First-principles data

* Eu2SiS4 (#11): r²SCAN spontaneous magnetization 0.98 T
* Fr2Cu2F7 (#12): r²SCAN spontaneous magnetization 0.059 T
* CoNi9Sb2 (#123): r²SCAN spontaneous magnetization 0.32 T, spin polarisation at the Fermi level -70 %
* FeRh4Pt5 (#47): r²SCAN spontaneous magnetization 0.56 T, spin polarisation at the Fermi level 10 %
* Ba2VO4 (#62): r2SCAN+U spontaneous magnetization 0.097 T
* Y6CP2 (#14): r²SCAN spontaneous magnetization 0.10 T, spin polarisation at the Fermi level 39 %
* AcPuTe2 (#166): r2SCAN+rVV10 spontaneous magnetization 0.50 T, spin polarisation at the Fermi level 36 %
* MnFe3B4 (#6): r²SCAN spontaneous magnetization 1.52 T, spin polarisation at the Fermi level -22 %
* Na2SrMnBr8 (P2/m): r2SCAN+U+rVV10 spontaneous magnetization 0.099 T
* LaPd3Rh4O12 (Im-3): r²SCAN spontaneous magnetization 0.044 T, spin polarisation at the Fermi level -32 %
* Cs2ScW3O12 (#166): r²SCAN spontaneous magnetization 0.041 T, spin polarisation at the Fermi level -100 %
* K2SrNpF8 (#47): r²SCAN spontaneous magnetization 0.17 T
* Ta2VB6 (P6/mmm): r²SCAN spontaneous magnetization 0.18 T, spin polarisation at the Fermi level 21 %
* Rb4CeNp3S8 (R-3m): r2SCAN+rVV10 spontaneous magnetization 0.33 T
* K4La3NpTe8 (#166): r2SCAN+rVV10 spontaneous magnetization 0.077 T
* Ba3EuF10 (#2): r²SCAN spontaneous magnetization 0.25 T, spin polarisation at the Fermi level 100 %